HSE06 predicts that the (001) surface of NbV2Ga2 (C2/m) (9.7 Å film) has a computed band gap Eg of 0.00 eV.
HSE06 gives the (110) surface of Hf3MoRu2 (P4/mmm) (4.5 Å film) a computed band gap Eg of 0.00 eV.
HSE06 predicts that a (001) film of Cu3Sn (approximately 10 Å thick) has a computed band gap Eg of 0.00 eV.
PBEsol predicts that the (100) surface of SrAuIn (Pnma) (11.5 Å film) has a computed band gap Eg of 0.00 eV.
r²SCAN predicts that FePt2 (I4/mmm, No. 139) has a computed band gap Eg of 0.00 eV.
PBEsol+SOC predicts that EuAuZn2Ge (Fmm2) has a computed band gap Eg of 0.00 eV.
v2-sregTM predicts that a (101) film of BaMg (approximately 12 Å thick) has a computed band gap Eg of 0.00 eV.
HISS gives the (100) surface of CoGe2 (C2/m) (3.6 Å film) a computed band gap Eg of 0.00 eV. In the lab, bulk CoGe2 (phase not stated) shows a band gap of 0 eV (metallic, no gap).
HSE12 predicts that Ti6CoNi2Pd3 (Cmmm, No. 65) has a computed band gap Eg of 0.00 eV.
HSE06 gives a (11-20)-oriented surface of Hf2TiVN4 (R-3m, No. 166) (film 7.7 angstroms in thickness) a computed band gap Eg of 0.00 eV.
HSE06 gives the (10-10) surface of MnNi5 (P-62m) (3.7 Å film) a computed band gap Eg of 0.00 eV.
HSE06 gives the (010) surface of CoPdAu2Sn4 (C2/m) (6.2 Å film) a computed band gap Eg of 0.00 eV.
HSE06 predicts that Sc2W2C3 (C2/m, No. 12) has a computed band gap Eg of 0.00 eV.
HSE06 predicts that a (010) film of Ca2AlSi (~11 Å thick, indexed on the ordered crystal's axes) has a computed band gap Eg of 0.00 eV.
HSE06 predicts that a (110) film of Ba2Zn (approximately 12 Å thick) has a computed band gap Eg of 0.00 eV.
HSE06 predicts that a (11-20)-oriented surface of anti-CdCl2-type diyttrium carbide (film 5.3 angstroms in thickness) has a computed band gap Eg of 0.00 eV. As measured, bulk Y2C (R-3m) has a band gap of 0 eV (metallic, no gap).